DFT results

| Compound | Symmetry | Case | Theory | Remark | Result |
|---|---|---|---|---|---|
| interstitial H near the interface of SiO2 on 4H-SiC(1-100) | - | 2.9 Å into the 4H-SiC from interface 1, bonded to 1 C + 1 Si at charge +1, bonded to 3 Si at charge -1, Fermi level at the VBM of 4H-SiC, against H2 molecules | HSE06 hybrid DFT | one site in one model; its depth differs with its charge; not checked against measurements | formation energy (charge -1) 4.21 eV |
| Cl on O's site in amorphous In-Ga-Zn oxide (In:Ga:Zn = 3:1:1) | - | at an O site originally bonded to Zn at 2.07 Å, In at 2.12 Å, In at 2.16 Å, In at 2.22 Å, Fermi level at the conduction band minimum, against ½Cl2 and ½O2 | HSE06 hybrid DFT | a learned potential made the glass; not checked against measurements; one site in one model | formation energy (charge +1) 2.15 eV |
| Sc-substituted wurtzite AlN (16.7% cation-site substitution) | - | (0001) film, equibiaxial strain +2%, one SQS realization (Al40Sc8N48), single polarization domain | r²SCAN+rVV10 | not checked against measurements | piezoelectric constant d33,f of a clamped film (along its normal) 11.08 pm/V |
| CuAl | C2/m | Cu vacancy, Cu 2a site, β = 125° | RPBE + defect scattering theory | not checked against measurements | residual resistivity in the dilute limit (averaged over directions) 3.24 μΩ cm per at.% |
| bare RuAl(110) | - | C atom (bonded to 3 H and N; one of 6 alike) of intact adsorbed Al(NMe2)3, coverage 1.00 per nm² | RPBE ΔSCF on r²SCAN+rVV10 geometries | its lab check passed, but had no case like this | core-level C 1s binding energy (from the Fermi level, calibrated to one measured line) 285.46 eV |
| aqueous Si–N hydrolysis (cluster: Si(CH3)2(NH2)-NHSiH3, model for: SiCN, reagent: H2O, assisting species: H3PO4) | - | 3 additional explicit water molecules, 1 M etchant, associative mechanism | ωB97M-V/SMD//B3LYP-D4 | this method missed its lab check; the change with temperature is unreliable; ωB97M-V's Si-N barriers are far below those from measured etch rates | Gibbs energy barrier at 80 °C (largest rise from the reactants or any minimum reached first) 45.5 kJ/mol; log10 of the Eyring rate per bond in s⁻¹ (80 °C, 1 mol/L of etchant) 6.1; Gibbs energy barrier at 160 °C (largest rise from the reactants or any minimum reached first) 56.3 kJ/mol; log10 of the Eyring rate per bond in s⁻¹ (160 °C, 1 mol/L of etchant) 6.2 |
| amorphous gallium zinc oxide with an atomic Ga:Zn ratio of 5:1 | - | O atom (bonded to 4 Ga; to 3 Ga without the defect; 3.72 Å from the defect) at an O vacancy (charge 0; the missing O was bonded to 3 Ga; nearest metals Ga at 1.5 Å, Ga at 1.6 Å, Ga at 2.2 Å, Ga at 3.4 Å and Ga at 3.7 Å) | r2SCAN meta-GGA | such values missed their lab check; a learned potential made the glass | quadrupole coupling C_Q of ¹⁷O 3.09 MHz; field-gradient asymmetry η 0.19 |
| 3-hexyne adsorbed on amorphous Si3N4 with 4.3 NH2 and 4.3 NH per nm² | - | non-dissociative adsorption, θ = 0.86 nm⁻² | HSE06-D3//r²SCAN+rVV10 | not checked against measurements; one small patch, and a learned potential made the glass; the surface is metastable, as it has a lower form; at best metastable, as a reacted form is lower in r2SCAN+rVV10 | adsorption energy (negative if bound) -0.83 eV |
| a-HfO2 (6.7 OH/nm²) | - | reaction RuCpEt(CO)2 → Ru(C5H5)(CO)2* + Et* (RuCpEt(CO)2 = dicarbonyl(cyclopentadienyl)(ethyl)ruthenium), slab cell with a surface area of 1.19 nm² | HSE06-D3(BJ)//r²SCAN+rVV10 | r2SCAN+rVV10 missed its lab check on barriers; a lower path may exist; a structure isn't fully relaxed; one patch of a glass that a learned potential made; the saddle may be that of another motion | activation barrier (from the adsorbed state) 2.73 eV; transition-state energy (relative to the separated reactants) 1.47 eV |
| bare Mo(110) surface | - | reaction Mo(cht)(CO)3 → Mo(cht)(CO)2* + CO* (Mo(cht)(CO)3 = tricarbonyl(cycloheptatriene)molybdenum) at a full inhibitor layer of butanethiol (bound by BuSH → C4H9S* + ½ H2; 5.9 per nm²), less one molecule per cell,, 1.54 nm² slab cell, gas phase at 10 Pa | transition-state theory on r²SCAN+rVV10 | not checked against measurements; a higher saddle may lie on the way; from a constrained structure, not a true saddle; other bonds change too; the inhibitors move aside, over an unknown barrier; the top may be a constrained point on the way into the layer; with estimated vibrations | Arrhenius activation energy of the reaction from the adsorbed state (250 °C) 2.03 eV; log10 of the prefactor of the reaction from the adsorbed state in s⁻¹ (250 °C) 10.3; log10 of the rate constant of the reaction from the adsorbed state in s⁻¹ (250 °C) -9.3; log10 of the reaction probability per collision (250 °C) -22.2 |
| pristine Ru(0001) | - | F atom (in F4W; bonded to W; one of 2 alike) of the adsorbed product of the step WF5* → WF4* + F* (earlier: WF6 dissociates at its bond to F), θ = 0.99 nm⁻² | RPBE ΔSCF on r²SCAN+rVV10 geometries | its lab check passed, but had no case like this; the product may have lower forms | core-level F 1s binding energy (from the Fermi level, calibrated to one measured line) 684.66 eV |
| gas-phase DEA reaction CoFCl + e⁻ → CoCl + F⁻ | - | - | ωB97M-V//ωB97X-D3(BJ) | not checked against measurements | thermochemical threshold energy at 0 K 1.63 eV |